DFT results

When wurtzite gallium phosphide (#186) ((11-20) plane strained biaxially by -2.25%, remaining dimensions unchanged) is calculated with r²SCAN, the average nearest-neighbor distance is 2.317 Å, the distance from phosphorus to the closest atom in its first coordination shell is 2.317 Å and the largest P–ligand distance in the first coordination shell is 2.329 Å.

We ran r²SCAN on tetrapalladium sulfide (Pd4S) (#114) (+2% [110] uniaxial strain, lateral dimensions fixed) and found that its average nearest-neighbor distance is 2.358 Å, its distance from palladium to the closest atom in its first coordination shell is 2.347 Å and its largest Pd–ligand distance in the first coordination shell is 2.509 Å.

When Na4KBr5 (#166) (using the KNa4Cl5 cell parameters) is calculated with HSE06, the average nearest-neighbor distance is 2.873 Å and the average distance from the Br site to its 6 nearest neighbors is 2.898 Å.

When SnGe (#156) ((11-20) plane strained biaxially by +1.5%, remaining dimensions unchanged) is calculated with r²SCAN, the average nearest-neighbor distance is 2.631 Å, the distance from germanium to the closest atom in its first coordination shell is 2.506 Å and the largest Ge–ligand distance in the first coordination shell is 2.699 Å.

When Cd3Se2Te (#5) (using the Hg3Se2Te cell parameters) is calculated with PBEsol, the average nearest-neighbor distance is 2.686 Å and the first-shell ⟨d⟩ at the Cd site is 2.735 Å.

We ran r2SCAN+D3(BJ) on Al2CdZnBr8 (#1) (using the ZnCdAl2Cl8 cell parameters) and found that its average nearest-neighbor distance is 2.310 Å and its first-shell ⟨d⟩ at the Br site is 2.292 Å.

When Pd2ScAl2 (#12) (using the Mg2ScPd2 cell parameters) is calculated with PBEsol, the average nearest-neighbor distance is 2.705 Å and the average distance from the Al site to its 14 nearest neighbors is 3.031 Å.

We ran HSE06 on Bi2SrO6 (#162) ((10-10) plane strained biaxially by +4.5%, remaining dimensions unchanged) and found that its average nearest-neighbor distance is 2.173 Å, its distance from strontium to the closest atom in its first coordination shell is 2.675 Å and its largest Sr–ligand distance in the first coordination shell is 2.744 Å.